Computed values

We ran ωB97M-V/SMD//B3LYP-D4 on the first transition state for Si–Ge bond cleavage in SiH(GeH₃)(OH)-GeH₃ (SiGe cluster model) by HF in water (3 further explicit waters, etchant at 1 mol/L, associative path; at this point: Si-F forms and 2 H transfers) and found that its Si-Ge Wiberg bond order (bond to the leaving group) is 0.93, its intrinsic atomic orbital charge on the central Si is 0.81 e, its intrinsic atomic orbital charge on the leaving Ge is 0.16 e and its Si-F Wiberg bond order (forming bond) is 0.28. When an O atom (bonded to 2 In and 1 Zn; to 3 In and 1 Zn without the defect; 3.32 Å from the defect) at an O vacancy (charge +2; the missing O was bonded to 3 In; nearest metals In at 2.2 Å, In at 2.9 Å, In at 3.0 Å, Zn at 3.1 Å and Ga at 3.6 Å) in amorphous In-Ga-Zn oxide (In:Ga:Zn = 2:1:2) is calculated with LAK on r2SCAN geometries (remark: such values missed their lab check; a learned potential made the glass), the quadrupole coupling C_Q of ¹⁷O is -3.95 MHz. When Al(CH₃)₃Cl(a) → Al(CH₃)₃(a) + Cl(a) on the Ru(0001) facet is calculated with optB88-vdW//rev-vdW-DF2 (remark: the same calculation in rev-vdW-DF2 missed its lab check; a bond is so stretched that an adsorbate may be little more than its pieces; the barrier may be far too high, as the path may not begin at the reactant's lowest pose; further bonds break past the saddle), the activation barrier from the adsorbed reactant is 1.36 eV. We ran rev-vdW-DF2 on the band of the O-H stretch of hydrogen-bonded OH bonded to Si (the higher in wavenumber of 2 such; one mode per cell) at the reacting site after the step O-H* + SiPh(OMe)3 → O-SiPh(OMe)2* + MeOH on low-cristobalite SiO₂(101) (single-silanol coverage: 4.9 nm⁻²) (lateral cell size 1.6 nm²) (remark: the product may have lower forms) and found that its mean length of the stretching bonds is 0.984 Å. When the ligand transfer F* + HCl → Cl* + HF, which hands Cl to a top Zr atom (originally bonded to 6 F) on β-ZrF4(100) (1.54 nm² cell) is calculated with rev-vdW-DF2//r2SCAN+rVV10 (remark: r2SCAN+rVV10 missed its lab check on barriers; a barrierless path may exist), the activation barrier (from the adsorbed state) is 0.52 eV, the transition-state energy (relative to the separated reactants) is 0.04 eV, the reverse barrier (from the adsorbed products) is 0.13 eV and the overall barrier (largest rise from any state to a later one, desorption included) is 0.76 eV. When the dissociation of an isolated BHI₂ molecule into BI₂ and H⁻ upon capture of a free electron is calculated with ωB97M-V//ωB97X-D3(BJ) (remark: not checked against measurements), the thermochemical threshold energy at 0 K is 3.62 eV. We ran ωB97M-V/SMD//B3LYP-D4 on the aqueous cleavage of the Si-N bond of Si(NH2)2F-NHSiH3 (a cluster model of silicon nitride) by HF2⁻ (1 further explicit water, etchant at 1 mol/L, associative path) (remark: this method missed its lab check; probably overstates the barrier, as another protonated group would leave first; with so few waters the separated reactants lie too high, so the etchant seems too reactive; ωB97M-V's Si-N barriers are far below those from measured etch rates) and found that its gas-phase electronic part of the Gibbs energy barrier at 25 °C is 38.7 kJ/mol, its continuum solvation part of the Gibbs energy barrier at 25 °C is 13.2 kJ/mol, its zero-point part of the Gibbs energy barrier at 25 °C is -8.2 kJ/mol, its thermal enthalpy part of the Gibbs energy barrier at 25 °C is -3.2 kJ/mol and its entropic (-TΔS) part of the Gibbs energy barrier at 25 °C is 7.3 kJ/mol. We ran DFT-HSE06 on Co on Zn's site in ZnTe (F-43m) and found that its distance from the Co atom to its nearest neighbour, Te (charge 0) is 2.62 Å, its displacement of the Co atom from the lattice site (charge 0) is 0.04 Å, its distance from the Co atom to its nearest neighbour, Te (charge -1) is 2.57 Å and its displacement of the Co atom from the lattice site (charge -1) is 0.12 Å.